| crystal | space group | system | theory | remark | lowest principal value of the elastic dipole (positive if it expands the crystal) (charge +1, Fermi level at the valence band top) [eV] | middle principal value of the elastic dipole (positive if it expands the crystal) (charge +1, Fermi level at the valence band top) [eV] | highest principal value of the elastic dipole (positive if it expands the crystal) (charge +1, Fermi level at the valence band top) [eV] |
|---|---|---|---|---|---|---|---|
| wurtzite AlN | - | Si_N, minimum-energy configuration at every charge state | HSE06 | not checked against measurements | 16.8 | 22.8 | 24.9 |
| 4H-SiC | - | V_C-V_C pair, minimum-energy configuration at every charge state | r2SCAN | not checked against measurements | -22.6 | -0.5 | 12.8 |
| monoclinic HfO2 | P21/c | Au on Hf's site, in its lowest form at each charge | DD-r²SCAN | not checked against measurements | -10.3 | 0.3 | 7.9 |
| wurtzite GaN | P63mc | Mo_Ga, minimum-energy configuration at every charge state | DD-r²SCAN | not checked against measurements | 2.3 | 8.4 | 8.4 |
| alpha-Al2O3 | R-3c | Si_Al, minimum-energy configuration at every charge state | r2SCAN | not checked against measurements | -7.0 | -7.0 | 1.9 |